Computed values

WC run on HfO8Ti2V in P2 (remark: doubtful: it includes the strain energy of another functional's geometry) finished: ΔHf = -3.14 eV/atom
PBE run on HgMg2SeTe2 in I-4m2 finished: conduction-band effective mass = 0.09 m₀